With HSE12s, we obtain for hexagonal FeB (space group P$\bar{6}$m2, hexagonal) (under uniaxial strain of +1.5% in the [1$\bar{1}$00] direction) a computed bandgap energy of 0.0 eV. As measured, unstrained FeB (Pnma) has a band gap of 0 eV (a metal, no gap).
With DFT-HSE06, we obtain for Gd2HgPtAl8Ge4 (space group C2/m) a computed bandgap energy of 0.0 eV.
With DFT-HSE06, we obtain for Bi2Si2O7 (space group C2/m) (-0.5% biaxial strain in the (001) plane) a computed bandgap energy of 3.6 eV.
With DFT-PBEsol, we obtain for orthorhombic SnZnN$_2$ (space group Pna2$_1$, orthorhombic) (using the ZnGeN$_2$ cell parameters) a computed bandgap energy of 0.5 eV.
With HSEsol, we obtain for tetragonal GaFeMo (space group I4mm, tetragonal) (remark: doubtful) a computed bandgap energy of 0.0 eV.
Calculations on rhombohedral Zn$_3$CoMg$_2$ (space group R$\bar{3}$m, rhombohedral) with DFT-HSE06 yield a computed bandgap energy of 0.0 eV.
With DFT-PBEsol, we obtain for tetragonal GaCo$_4$Pt$_4$ (space group I4/mmm, tetragonal) a computed bandgap energy of 0.0 eV.
With DFT-r2SCAN, we obtain for monoclinic In$_5$AgAuNi$_5$ (space group Cm, monoclinic) a computed bandgap energy of 0.0 eV.
Calculations on KNaBeGeCl6 (space group R3) (+2% biaxial strain in the (0001) plane) with DFT-r2SCAN yield a computed bandgap energy of 4.6 eV.
With DFT-PBEsol, we obtain for trigonal Nb$_2$FeSr$_3$O$_9$ (space group P$\bar{3}$m1, trigonal) a computed bandgap energy of 0.0 eV.
With DFT-HSE06, we obtain for tetragonal Al$_2$PtNi$_5$ (space group I4/mmm, tetragonal) a computed bandgap energy of 0.0 eV.
Calculations on a two-dimensional crystal of Bi1 Ge1 Sb1 Te4 with optB88-vdW yield a computed bandgap energy of 0.9 eV.
With DFT-PBEsol, we obtain for rhombohedral Ti$_2$Hf$_3$O$_{10}$ (space group R$\bar{3}$m, rhombohedral) a computed bandgap energy of 1.7 eV.
Calculations on orthorhombic W$_5$Ti$_2$ (space group Fmmm, orthorhombic) with DFT-r2SCAN yield a computed bandgap energy of 0.0 eV.
Calculations on monoclinic C$_2$As$_2$F$_{12}$N$_2$Te$_4$ (space group P2$_1$/c, monoclinic) (external pressure of 2 GPa) with HSE06+D3 yield a computed bandgap energy of 2.1 eV.
With B3PW91, we obtain for CsRbBrI (space group P4/mmm) (-3% uniaxial strain along [100], other dimensions held) a computed bandgap energy of 5.4 eV.